| crystal | space group | case | functional | remark | surface energy γ [J m-2] |
|---|---|---|---|---|---|
| Sc6TeO12 | R-3 | (10-11) surface, 11.8 Å film | r2SCAN+D3(BJ)-ATM | - | 1.7 |
| TiWMoAl | F-43m | (110) surface, 8.8 Å film | PBEsol | - | 2.3 |
| LiBa2AgP2(11-20) | P-6m2, hexagonal | 4.4 Å thick film | SevenNet-0+D3(BJ) (machine-learned potential) | - | 0.7 |
| Mg4RhAu2Ag(11-20) | R-3m, rhombohedral | 11.3 Å thick film | HSE06 | doubtful: it includes the strain energy of another functional's geometry | 1.0 |
| MoCoSi(1 1 0) | F-43m, cubic | 5.8 Å thick film | PET-OMat-S (machine-learned potential) | - | 2.0 |
| Au3Ag6In2(1 0 0) | C2/m, monoclinic | 8.7 Å thick film | r²SCAN | - | 1.0 |
| Pt7Ag6(10-11) | R-3m, rhombohedral | 9.0 Å thick film | PET-OMat-S (machine-learned potential) | - | 1.1 |
| CoCrP2(1 1 0) | Pmc21, orthorhombic | 8.2 Å thick film | r²SCAN | - | 1.4 |
| LaSc2Ga2 | I4/mmm | (100) surface, 8.8 Å film | PBEsol | - | 1.3 |
| Zr6SiSb2(10-10) | P-62m, hexagonal | 13.0 Å thick film | PET-MAD-S 1.6 (machine-learned potential) | - | 1.5 |
| La3GeS2 | Immm | (001) surface, 12.5 Å film | LDA | doubtful: it includes the strain energy of another functional's geometry | 1.0 |
| Bi2SSe2 | Pnma | (010) surface, 6.1 Å film | HSE06 | - | 0.3 |
| Au4In | I4/m | (100) surface, 6.6 Å film | PBEsol | - | 1.0 |
| K4ZnSb2(11-20) | R-3m, rhombohedral | 14.8 Å thick film | HSE06 | - | 0.3 |
| Sc4PdAg3(1 1 0) | P4/mmm, tetragonal | 9.4 Å thick film | PET-OMat-S (machine-learned potential) | - | 1.0 |
| TiNiCuAl(1 1 0) | F-43m, cubic | 8.3 Å thick film | PET-OMat-S (machine-learned potential) | - | 1.8 |
| MgRh2Zn2 | P4/mbm | (100) surface, 3.4 Å film | PBEsol | - | 1.5 |
| Ba2OHI(1 0 0) | C2/m, monoclinic | 12.2 Å thick film | PBEsol | - | 0.3 |
| Mg3MnO4 | I4/mmm | (100) surface, 6.4 Å film | HSE06 | not the ground state | 0.8 |
| SrMgZnGe2(1 0 0) | I-4m2, tetragonal | 8.8 Å thick film | SG4 | doubtful: it includes the strain energy of another functional's geometry | 0.9 |
| Ti3Se4(1 1 0) | C2/m, monoclinic | 6.7 Å thick film | optB88-vdW | doubtful: it includes the strain energy of another functional's geometry | 0.9 |
| Ta5VMo4(1 1 0) | P4/mmm, tetragonal | 6.8 Å thick film | MACE-MPA-0 (machine-learned potential) | - | 2.7 |
| full-Heusler MnCo2Al(1 1 0) | - | 9.9 Å thick film | PBEsol | - | 2.7 |
| CaAg2SnS4(1 0 0) | I-42m, tetragonal | 12.2 Å thick film | optB88-vdW | doubtful: it includes the strain energy of another functional's geometry | 0.8 |